We ran r²SCAN on vacancy-mediated sulfur diffusion on the oxygen sublattice in m-hafnia (path: the lowest for long-range travel within one plane, charge 0) (remark: a rival form or path lies close; a doubtful electronic state; not checked against measurements) and found that its migration barrier E_m (ε_biaxial = +2%, (001) plane) is 2.778 eV and its migration energy at +1% strain under uniaxial stress along [100] is 2.955 eV.